r²SCAN predicts that NaSrBO3 (P21/c) (at 300 K) has a phononic part of the thermal conductivity for heat flow along the crystallographic a axis of 1.9 W m⁻¹ K⁻¹, a lattice thermal conductivity along the b axis of 1.7 W m⁻¹ K⁻¹ and a κL along c of 1.8 W m⁻¹ K⁻¹.
r²SCAN predicts that Cu3TaTe2S2 (Cmm2) (300 K) has a phonon thermal conductivity of 4.7 W m⁻¹ K⁻¹, a κ_lat without phonon-isotope scattering of 4.8 W m⁻¹ K⁻¹, a lattice contribution to the thermal conductivity with 100 nm grains of 2.7 W m⁻¹ K⁻¹, a lattice component of thermal diffusivity of 2.9 mm²/s, a constant-volume heat capacity of 1.65 MJ/(m³ K) and a mode-heat-capacity-weighted average anharmonic linewidth as a percentage of frequency of 2.0.
r2SCAN+U predicts that double perovskite Nd2CoMnO6 (600 K) has a phononic part of the thermal conductivity for heat flow along the crystallographic a axis of 3.2 W m⁻¹ K⁻¹, a lattice thermal conductivity along the b axis of 2.6 W m⁻¹ K⁻¹ and a κL along c of 3.4 W m⁻¹ K⁻¹.
r2SCAN+rVV10 gives ZnAl2Te2Se2 (C2) (at 300 K) a phonon thermal conductivity of 7.1 W m⁻¹ K⁻¹, a κ_lat without phonon-isotope scattering of 7.3 W m⁻¹ K⁻¹, a lattice contribution to the thermal conductivity with 100 nm grains of 3.7 W m⁻¹ K⁻¹, a lattice component of thermal diffusivity of 5.0 mm²/s, a constant-volume heat capacity of 1.41 MJ/(m³ K) and a mode-heat-capacity-weighted average anharmonic linewidth as a percentage of frequency of 0.74.